LAK ΔSCF on r²SCAN geometries predicts that the nearest metal to an H on metal at an O vacancy holding one H (charge +1) in amorphous InGaZnO4 of low density (4.75 g/cm³) (remark: not checked against measurements; a learned potential made the glass; without the cell's charged background, about 0.2 eV higher per unit of positive charge; some sites include a lasting rearrangement of the glass) has a Ga 2p BE shift vs. the defect-free film's Ga mean (average of 12 Ga sites) of 0.38 eV, a min. ΔBE(Ga 2p) (12 Ga sites, vs. mean Ga BE of the defect-free film) of -0.09 eV, a XPS binding-energy shift of Ga 2p from the gallium average in the defect-free film (highest value among 12 sites where the probed atom is Ga) of 0.94 eV, an In 3d BE shift vs. the defect-free film's In mean (average of 7 In sites) of 0.25 eV, a min. ΔBE(In 3d) (7 In sites, vs. mean In BE of the defect-free film) of -0.07 eV and a XPS binding-energy shift of In 3d from the indium average in the defect-free film (highest value among 7 sites where the probed atom is In) of 0.51 eV. r²SCAN ΔSCF gives a Ga atom (with a share of the trapped electrons; neighbours O at 1.88, 1.90 and 1.94 Å; nearest metal Ga at 2.51 Å; 1.44 Å from the defect) at an O vacancy (charge 0; the missing O was bonded to 1 In and 3 Ga; nearest metals Ga at 1.4 Å, Ga at 1.5 Å, Ga at 2.4 Å, In at 2.4 Å and Ga at 3.2 Å) in amorphous In-Ga-Zn oxide (In:Ga:Zn = 1:3:2) (remark: not checked against measurements; a learned potential made the glass) a Ga 2p core-level binding energy shift relative to the Ga average in the defect-free film of -0.18 eV. LAK ΔSCF on r²SCAN geometries predicts that a Ga atom (with a share of the trapped electrons; neighbours O at 1.90, 1.90 and 1.93 Å; nearest metal Ga at 2.60 Å; 1.36 Å from the defect) at an O vacancy (charge 0; the missing O was bonded to 3 Ga; nearest metals Ga at 1.4 Å, Ga at 1.6 Å, Ga at 2.1 Å, Ga at 3.0 Å and Ga at 3.4 Å) in amorphous Ga2O3 (remark: not checked against measurements; a learned potential made the glass) has a Ga 2p core-level binding energy shift relative to the Ga average in the defect-free film of -0.33 eV. HSE06 ΔSCF on r²SCAN geometries predicts that phosphorus on the gallium site in zinc-blende GaAs [#216] (charge 0, atom: Ga with 4 As at 2.42 to 2.48 Å, 3.9 Å from the defect) (remark: such values missed their lab check, which had only other elements; metastable, as the same atoms form a lower defect; one k-point can split like atoms by about 0.3 eV) has a ΔBE(Ga 2p) vs. defect-free bulk of -0.25 eV. PBEsol ΔSCF on r²SCAN geometries predicts that a nitrogen monovacancy in wurtzite GaN [#186] (charge +3, atom: Ga with 3 N at 1.87 Å, 2.3 Å from the defect) (remark: such values missed their lab check, which had only other elements) has a ΔBE(Ga 2p) vs. defect-free bulk of 1.90 eV. r²SCAN ΔSCF gives substitutional gallium paired with a hydrogen interstitial defect in diamond cubic Si [#227] (charge 0, atom: Ga with 1 H at 1.72 Å and 3 Si at 2.35 to 2.37 Å, part of the defect) (remark: such values missed their lab check, which had only other elements; one k-point can split like atoms by about 0.3 eV) a Ga 2p core-level shift with respect to Ga_Si in the -1 charge state of 1.03 eV, a Ga 2p BE shift due to initial-state effects, relative to the Ga-on-Si defect at q = -1 of 0.90 eV and a Ga 2p XPS shift due to final-state effects (referenced to gallium substituting for silicon in the -1 charge state) of 0.13 eV. HSE06 ΔSCF on r²SCAN geometries gives a Ga atom (neighbours O at 1.82, 1.83, 1.84 and 1.89 Å; nearest metal Ga at 2.99 Å) in a-In-Ga-O (cation ratio In:Ga = 1:1) (quenched structure 1, no defects) (remark: not checked against measurements; a learned potential made the glass) a Ga 2p core-level binding energy shift relative to the Ga average in the defect-free film of 0.02 eV. HSE06 ΔSCF on r²SCAN geometries predicts that a Ga atom (neighbours O at 1.82, 1.83, 1.86 and 1.91 Å; nearest metal Zn at 3.00 Å) in amorphous InGaZnO_x (In/Ga/Zn molar ratio 2/2/1) (quenched structure 8, no defects) (remark: not checked against measurements; a learned potential made the glass) has a Ga 2p core-level binding energy shift relative to the Ga average in the defect-free film of 0.06 eV. HSE06 ΔSCF on r²SCAN geometries gives a Ga atom (with a share of the trapped electrons; neighbours O at 1.88, 1.94, 1.95 and 2.14 Å; nearest metal In at 2.80 Å; 1.66 Å from the defect) at an O vacancy (charge 0; the missing O was bonded to 1 In, 1 Ga and 2 Zn; nearest metals Ga at 1.7 Å, In at 1.9 Å, Zn at 2.0 Å, Zn at 2.6 Å and Ga at 2.8 Å) in amorphous InGaZnO_x (In/Ga/Zn molar ratio 2/1/3) (remark: not checked against measurements; a learned potential made the glass; it may ionize in a larger cell) a Ga 2p core-level binding energy shift relative to the Ga average in the defect-free film of -0.63 eV. r²SCAN ΔSCF gives a Ga atom (neighbours O at 1.79, 1.93, 1.99, 2.00 and 2.02 Å; nearest metal Ga at 2.92 Å) in amorphous InGaZnO_x (In/Ga/Zn molar ratio 4/2/3) (quenched structure 4, no defects) (remark: not checked against measurements; a learned potential made the glass) a Ga 2p core-level binding energy shift relative to the Ga average in the defect-free film of -0.40 eV. LAK ΔSCF on r²SCAN geometries predicts that a Ga atom (with a share of the trapped electrons; neighbours O at 1.86, 1.93 and 1.97 Å; nearest metal In at 2.76 Å; 3.13 Å from the defect) at interstitial H (charge -1; as a hydroxyl; nearest metals Zn at 2.5 Å, Ga at 2.8 Å, In at 2.8 Å, In at 3.0 Å and In at 3.0 Å) in amorphous InGaZnO_x (In/Ga/Zn molar ratio 2/1/1) (remark: not checked against measurements; a learned potential made the glass; it may ionize in a larger cell; metals trap two of the electrons, and in HSE06 such forms are almost never as stable as charge +1; without the cell's charged background, about 0.2 eV higher per unit of positive charge) has a Ga 2p core-level binding energy shift relative to the Ga average in the defect-free film of -0.53 eV. HSE06 ΔSCF on r²SCAN geometries gives a Ga atom (with a share of the trapped electrons; neighbours O at 1.84, 1.84 and 1.89 Å; nearest metal In at 2.59 Å; 1.61 Å from the defect) at an O vacancy (charge 0; the missing O was bonded to 1 In, 1 Ga and 1 Zn; nearest metals Ga at 1.6 Å, Zn at 1.8 Å, In at 2.0 Å, Zn at 3.4 Å and Ga at 3.5 Å) in amorphous In-Ga-Zn oxide (In:Ga:Zn = 1:2:1) (remark: not checked against measurements; a learned potential made the glass) a Ga 2p core-level binding energy shift relative to the Ga average in the defect-free film of -0.62 eV. r²SCAN ΔSCF on HSE06 geometries gives a Ga atom (bonded to 4 O at 1.83 to 1.89 Å; 2.6 Å from the defect's centre; 0.8 Å into the amorphous InGaZnO4 from the interface) at an O vacancy with added 2 H (charge +4; 1.8 Å into the amorphous InGaZnO4 from the interface) in a stack of Al2O3 on InGaZnO4 (both amorphous) (remark: atoms' shifts narrowly missed their lab check; one small model of the interface; includes a wider rearrangement of the stack; atoms move off their sites; the passivant doesn't stay bonded at the defect; the defect has rebonded away from its first site) a ΔEB(Ga 2p) referenced to the average line position inside the a-InGaZnO4 layer without the defect of 1.02 eV.